Simulation summary

SrRuSb₂ (space group P4/nmm), (100) facet, 10.9 Å thick by optB86b-vdW => density of electronic states g(E) within roughly 0.2 eV on either side of the Fermi level 0.830 states/eV per atom
Mg₂SiGeO₆ (space group P1), neutral Mg vacancy (6-fold site), 30-atom supercell, elemental reference states by BLYP (remark: doubtful: it includes the strain energy of another functional's geometry) => formation energy E_f 5.37 eV
Pb₂Cd₂SnSe₅ (space group C2/m), neutral interstitial H atom, 30-atom supercell, elemental reference states by PBEsol => formation energy E_f 1.26 eV
TaRu₂Fe (space group Fm3̄m), neutral Ru vacancy, simulation box of 32 atoms by PBEsol => spin polarisation in the vicinity of the Fermi level -17.17 %, net spin magnetisation per cell 34.7 μB, largest local magnetic moment (spin contribution) 3.208 μB
Ba₂ZnWO₆ (space group Fm3̄m), vanadium atom occupying a W lattice site, site fraction 1/4 by PBEsol => largest local magnetic moment (spin contribution) 0.092 μB
Bi₂SSe₂ (space group R3m), ultrathin sheet, 3 layers thick by HSE06+D3 (remark: doubtful) => ionisation energy 6.72 eV
Y₂AgSe (space group Cmcm) by HISS => computed E_gap 0.00 eV
Nb₂W₃Mo₄ (space group P3̄m1) by PBEsol (remark: without LO-TO splitting) => highest-frequency Γ mode without LO–TO splitting 254 cm⁻¹
NiAs-type SnCu (space group P6₃/mmc), Pt atom occupying a Cu lattice site, site fraction 1/16 by HSE06 => ΔE_sub -1.51 eV
Rh₄GaAl₃ (space group P4/mmm), Au atom occupying a Rh lattice site, site fraction 1/16 by r2SCAN => ΔE_sub 2.43 eV
CaPtGe (space group P2₁/c), (001) facet, 10.5 Å thick by HISS => density of electronic states g(E) within roughly 0.2 eV on either side of the Fermi level 0.368 states/eV per atom
B2PSb (space group R3m), (11-20) surface, 6.9 Å film by sX-LDA => computed E_gap 0.83 eV
Cs₂SrMnBr₆ (space group P3̄m1), (101̄0) facet, 20.0 Å thick by HISS (remark: doubtful: it includes the strain energy of another functional's geometry) => surface energy γ 0.06 J m-2
Pt₇Al (space group Fm3̄m), Hg atom occupying an Al lattice site, site fraction 1/4 by r2SCAN => ΔE_sub 2.38 eV
MnFe4Ni15 (space group P4/mmm), Mo substituting for Fe (site 1 of 2), 25% Mo by HSE06 => density of electronic states g(E) within roughly 0.4 eV on either side of the Fermi level 0.209 states/eV per atom, spin polarisation in the vicinity of the Fermi level 38.28 %, net spin magnetisation per cell 27.83 μB, largest local magnetic moment (spin contribution) 3.991 μB
W₅CrN₆ (space group P3m1), neutral W vacancy (site 5 of 5), simulation box of 48 atoms by LDA (remark: doubtful) => net spin magnetisation per cell 6.045 μB
CoPt₅Cu₄ (space group P4/mmm), (110) facet, 7.7 Å thick by EAM (force field) => surface energy γ 2.50 J m-2
VSnS₄ (space group C2/m), ultrathin sheet, 1 ML by HISS (remark: doubtful: the cells may be in different spin or electronic states, so their differences needn't come from the stated change) => computed E_gap 0.60 eV
LaScO₃ (space group R3c) by AM05 => bulk modulus B_0 136 GPa
ZrH₂S₂ (space group C2/m) by r²SCAN+D3(BJ) => lattice parameter b 3.676 Å, mass per unit volume 2.695 g/cm^3, average nearest-neighbour interatomic distance 1.836 Å, average distance from Zr to its 6 nearest neighbors 2.564 Å
La₂MnPt₃As₄ (space group P4̄m2), neutral As vacancy (site 2 of 3), 30-atom supercell, elemental reference states by PET-OMat-S (machine-learned potential) (remark: not the ground state) => formation energy E_f 0.59 eV
LiCdI₃ (space group C2/m), ultrathin sheet, 2 layers thick by r²SCAN+D3(BJ) => computed E_gap 3.20 eV
CdZn₄S₂Te₃ (space group Cm), (010) facet, 6.2 Å thick by HSE06 => surface energy γ 0.31 J m-2
Au₇AgGa₂Sb₂ (space group I4/mmm), neutral Au vacancy (6-fold site), simulation box of 24 atoms by PBEsol => density of electronic states g(E) within roughly 0.4 eV on either side of the Fermi level 0.407 states/eV per atom
MgCd₄HgTe₆ (space group Cm), neutral Cd vacancy (site 3 of 4), 36-atom supercell, elemental reference states by PBEsol => formation energy E_f 2.54 eV
K2N2F (space group C2/m) by rMS-RPBEl => computed E_gap 0.00 eV
Nb₂PdSi₂ (space group P4/mbm) by PET-MAD-S 1.6 (machine-learned potential) => mean atomic volume 15.2 Å^3/atom
VCr₃ (space group Cmcm), (001) facet, 8.1 Å thick by LDA (remark: doubtful: it includes the strain energy of another functional's geometry) => surface energy γ 3.66 J m-2
Ba₂CuAuO₄ (space group P4/mmm), neutral Cu vacancy, 32-atom supercell, elemental reference states by SevenNet-l3i5 (machine-learned potential) => formation energy E_f 1.78 eV
TiW2 (space group I4/mmm), (001) surface, 9.5 Å film by LDA => density of electronic states g(E) within roughly 0.2 eV on either side of the Fermi level 1.639 states/eV per atom
CsRh₂As₂ (space group I4/mmm) by PBEsol+DMFT => maximum PM-phase persistent d-shell moment 0.023 μB, instantaneous d-shell moment (maximum over sites) 1.223 μB, mass enhancement m*/m 1.061
CsRbOsO₄ (space group I4̄), Ba atom occupying a Rb lattice site, site fraction 1/4 by HSE06 (remark: doubtful: it includes the strain energy of another functional's geometry) => ΔE_sub -1.48 eV